Simulation summary

formula, space group, functional, computed energy gap [eV]
GaAlAsSb, Pmc2_1, HSE06, 0.87